First-principles data

Crystal & Space group & Method & Remark & Result \\
\hline
Ag2Al2Te3S & C2 & HSE06 hybrid DFT & - & p-type Fermi surface complexity factor calculated with the HSE06 hybrid functional 1.1; mh* in the lightest direction (HSE06) 0.28 m₀; HSE06 hole effective mass along the heaviest direction 1.40 m₀; minimum same-k energy spacing between the topmost valence band and the next near the valence band maximum in HSE06 0.13 eV; assured hole complexity factor calculated with the HSE06 hybrid functional 1.1; assured hole density-of-states effective mass (HSE06) 0.56 m₀ \\
Cd2Sn2As3P & C2 & HSE06 hybrid DFT & - & p-type Fermi surface complexity factor calculated with the HSE06 hybrid functional 0.9; mh* in the lightest direction (HSE06) 0.23 m₀; HSE06 hole effective mass along the heaviest direction 0.48 m₀; minimum same-k energy spacing between the topmost valence band and the next near the valence band maximum in HSE06 0.08 eV; assured hole complexity factor calculated with the HSE06 hybrid functional 0.9; assured hole density-of-states effective mass (HSE06) 0.32 m₀ \\
MgSb₂Te₄ & R3̄m, rhombohedral & HSE06 hybrid DFT & - & p-type Fermi surface complexity factor calculated with the HSE06 hybrid functional 0.8; mh* in the lightest direction (HSE06) 0.33 m₀; HSE06 hole effective mass along the heaviest direction 0.39 m₀; minimum same-k energy spacing between the topmost valence band and the next near the valence band maximum in HSE06 0.80 eV; assured hole complexity factor calculated with the HSE06 hybrid functional 0.8; assured hole density-of-states effective mass (HSE06) 0.29 m₀ \\
MgCd₂ZnO₄ & Imma, orthorhombic & HSE06 hybrid DFT & - & p-type Fermi surface complexity factor calculated with the HSE06 hybrid functional 4.8; mh* in the lightest direction (HSE06) 0.65 m₀; HSE06 hole effective mass along the heaviest direction 1.46 m₀; minimum same-k energy spacing between the topmost valence band and the next near the valence band maximum in HSE06 0.00 eV; assured hole complexity factor calculated with the HSE06 hybrid functional 3.7; assured hole density-of-states effective mass (HSE06) 2.17 m₀ \\
ZnGaAsS & R3m & HSE06 hybrid DFT & - & p-type Fermi surface complexity factor calculated with the HSE06 hybrid functional 1.5; mh* in the lightest direction (HSE06) 0.21 m₀; HSE06 hole effective mass along the heaviest direction 2.42 m₀; minimum same-k energy spacing between the topmost valence band and the next near the valence band maximum in HSE06 0.20 eV; assured hole complexity factor calculated with the HSE06 hybrid functional 1.5; assured hole density-of-states effective mass (HSE06) 0.39 m₀ \\
Dy4Te3S4 & C2/m & HSE06 hybrid DFT & without spin-orbit coupling & p-type Fermi surface complexity factor calculated with the HSE06 hybrid functional 3.9; mh* in the lightest direction (HSE06) 0.34 m₀; HSE06 hole effective mass along the heaviest direction 2.58 m₀; minimum same-k energy spacing between the topmost valence band and the next near the valence band maximum in HSE06 0.27 eV; assured hole complexity factor calculated with the HSE06 hybrid functional 2.2; assured hole density-of-states effective mass (HSE06) 1.08 m₀ \\
Cu₂AlBTe₄ & I4̄, tetragonal & HSE06 hybrid DFT & - & p-type Fermi surface complexity factor calculated with the HSE06 hybrid functional 1.0; mh* in the lightest direction (HSE06) 0.38 m₀; HSE06 hole effective mass along the heaviest direction 0.48 m₀; minimum same-k energy spacing between the topmost valence band and the next near the valence band maximum in HSE06 0.01 eV; assured hole complexity factor calculated with the HSE06 hybrid functional 1.0; assured hole density-of-states effective mass (HSE06) 0.45 m₀ \\
ZnAl₂GeN₄ & Pmn2₁, orthorhombic & HSE06 hybrid DFT & - & p-type Fermi surface complexity factor calculated with the HSE06 hybrid functional 1.9; mh* in the lightest direction (HSE06) 0.91 m₀; HSE06 hole effective mass along the heaviest direction 6.09 m₀; minimum same-k energy spacing between the topmost valence band and the next near the valence band maximum in HSE06 0.02 eV; assured hole complexity factor calculated with the HSE06 hybrid functional 1.9; assured hole density-of-states effective mass (HSE06) 2.68 m₀ \\
CuAl₃P₂Se₂ & P4̄m2, tetragonal & HSE06 hybrid DFT & - & p-type Fermi surface complexity factor calculated with the HSE06 hybrid functional 1.3; mh* in the lightest direction (HSE06) 0.89 m₀; HSE06 hole effective mass along the heaviest direction 1.81 m₀; minimum same-k energy spacing between the topmost valence band and the next near the valence band maximum in HSE06 0.04 eV; assured hole complexity factor calculated with the HSE06 hybrid functional 1.3; assured hole density-of-states effective mass (HSE06) 1.26 m₀ \\
PrB₂O₄Cl & P1̄, triclinic & HSE06 hybrid DFT & without spin-orbit coupling & p-type Fermi surface complexity factor calculated with the HSE06 hybrid functional 4.1; mh* in the lightest direction (HSE06) 0.96 m₀; minimum same-k energy spacing between the topmost valence band and the next near the valence band maximum in HSE06 0.39 eV; assured hole complexity factor calculated with the HSE06 hybrid functional 3.7; assured hole density-of-states effective mass (HSE06) 5.46 m₀ \\
Cd3BeSe4 & P-43m & HSE06 hybrid DFT & - & p-type Fermi surface complexity factor calculated with the HSE06 hybrid functional 2.1; mh* in the lightest direction (HSE06) 1.18 m₀; HSE06 hole effective mass along the heaviest direction 1.18 m₀; minimum same-k energy spacing between the topmost valence band and the next near the valence band maximum in HSE06 0.00 eV; assured hole complexity factor calculated with the HSE06 hybrid functional 2.1; assured hole density-of-states effective mass (HSE06) 1.92 m₀ \\
AgMg₂InS₄ & Cm, monoclinic & HSE06 hybrid DFT & - & p-type Fermi surface complexity factor calculated with the HSE06 hybrid functional 4.4; mh* in the lightest direction (HSE06) 0.39 m₀; minimum same-k energy spacing between the topmost valence band and the next near the valence band maximum in HSE06 0.32 eV; assured hole complexity factor calculated with the HSE06 hybrid functional 3.4; assured hole density-of-states effective mass (HSE06) 2.16 m₀ \\
Y₂Te₅O₁₃ & P1̄, triclinic & HSE06 hybrid DFT & - & p-type Fermi surface complexity factor calculated with the HSE06 hybrid functional 1.6; mh* in the lightest direction (HSE06) 1.62 m₀; HSE06 hole effective mass along the heaviest direction 9.82 m₀; minimum same-k energy spacing between the topmost valence band and the next near the valence band maximum in HSE06 0.08 eV; assured hole complexity factor calculated with the HSE06 hybrid functional 1.6; assured hole density-of-states effective mass (HSE06) 3.73 m₀ \\
TlYTe4 & P4/nbm & HSE06 hybrid DFT & - & p-type Fermi surface complexity factor calculated with the HSE06 hybrid functional 2.7; mh* in the lightest direction (HSE06) 0.24 m₀; HSE06 hole effective mass along the heaviest direction 12.17 m₀; minimum same-k energy spacing between the topmost valence band and the next near the valence band maximum in HSE06 0.79 eV; assured hole complexity factor calculated with the HSE06 hybrid functional 2.7; assured hole density-of-states effective mass (HSE06) 0.70 m₀ \\
chalcopyrite cadmium silicon arsenide & I4̄2d, tetragonal & HSE06 hybrid DFT & - & p-type Fermi surface complexity factor calculated with the HSE06 hybrid functional 1.0; mh* in the lightest direction (HSE06) 0.18 m₀; HSE06 hole effective mass along the heaviest direction 0.43 m₀; minimum same-k energy spacing between the topmost valence band and the next near the valence band maximum in HSE06 0.21 eV; assured hole complexity factor calculated with the HSE06 hybrid functional 1.0; assured hole density-of-states effective mass (HSE06) 0.29 m₀ \\
Ga₂GeTe & I4̄2d, tetragonal & HSE06 hybrid DFT & - & p-type Fermi surface complexity factor calculated with the HSE06 hybrid functional 0.8; mh* in the lightest direction (HSE06) 0.29 m₀; HSE06 hole effective mass along the heaviest direction 0.37 m₀; minimum same-k energy spacing between the topmost valence band and the next near the valence band maximum in HSE06 0.07 eV; assured hole complexity factor calculated with the HSE06 hybrid functional 0.8; assured hole density-of-states effective mass (HSE06) 0.28 m₀ \\
AgCu3Ga4Te8 & P1 & HSE06 hybrid DFT & - & p-type Fermi surface complexity factor calculated with the HSE06 hybrid functional 1.2; mh* in the lightest direction (HSE06) 0.36 m₀; HSE06 hole effective mass along the heaviest direction 0.43 m₀; minimum same-k energy spacing between the topmost valence band and the next near the valence band maximum in HSE06 0.03 eV; assured hole complexity factor calculated with the HSE06 hybrid functional 1.2; assured hole density-of-states effective mass (HSE06) 0.44 m₀ \\
sulvanite-type copper niobium sulfide & - & HSE06 hybrid DFT & - & p-type Fermi surface complexity factor calculated with the HSE06 hybrid functional 1.5; mh* in the lightest direction (HSE06) 0.95 m₀; HSE06 hole effective mass along the heaviest direction 0.95 m₀; minimum same-k energy spacing between the topmost valence band and the next near the valence band maximum in HSE06 0.03 eV; assured hole complexity factor calculated with the HSE06 hybrid functional 1.5; assured hole density-of-states effective mass (HSE06) 1.25 m₀ \\
BaPt2S3 & P41212 & HSE06 hybrid DFT & - & p-type Fermi surface complexity factor calculated with the HSE06 hybrid functional 0.9; mh* in the lightest direction (HSE06) 1.18 m₀; HSE06 hole effective mass along the heaviest direction 1.79 m₀; minimum same-k energy spacing between the topmost valence band and the next near the valence band maximum in HSE06 0.04 eV; assured hole complexity factor calculated with the HSE06 hybrid functional 0.9; assured hole density-of-states effective mass (HSE06) 1.24 m₀ \\